Computed values

formula & symmetry & system & theory & distance from Ta to its nearest atom (in the bulk) [Å] & Löwdin charge of Ta (in the bulk) [e] \\
\hline
Rh & Fm-3m, No. 225 & Ta_Rh at the 60° 1/2⟨110⟩ dislocation, b = 1/2⟨110⟩, line direction ⟨110⟩, slip plane (111), defect spacing of 8.0 Å along the line & PBEsol & 2.65 & 0.23 \\